Simulation summary

## K$_2$Pt(H$_2$O$_2$)(CN)$_4$ (C2/c, monoclinic)
r2SCAN results
V$_{zz}$(K): 1.90 ×10²¹ V/m²
K-site field-gradient asymmetry parameter: 0.76
K quadrupolar coupling magnitude: 2.77 MHz
K NQR frequency ν$_{NQR}$ (highest line): 1.51 MHz
V$_{zz}$(O): 27.9 ×10²¹ V/m²
O-site field-gradient asymmetry parameter: 0.74

## RbSrF$_3$ (P4/mbm, tetragonal)
r2SCAN results
electron band mass: 0.53 m_e

## Rb$_3$PrO$_3$ (Imma, orthorhombic)
r2SCAN results
mean net atomic charge of Rb from Bader analysis: 0.78 e
mean net atomic charge of Pr from Bader analysis: 2.02 e
mean net atomic charge of O from Bader analysis: -1.46 e

## K3Sc2CrSe6 (C2/m)
r²SCAN+rVV10 results
electron band mass: 3.50 m_e